First-principles data

| compound | case | theory | remark | work-function modification Δϕ due to the coating [eV] |
|---|---|---|---|---|
| bare Cu(100) | ordered monolayer of the thiol C2H6S (R-SH → RS* + ½ H2, R = ethyl), 3.94 molecules per nm², 1 per cell | rev-vdW-DF2 | this kind of calculation missed its lab check; without the metal adatoms that real thiolates bind; such changes were mostly too negative | -1.80 |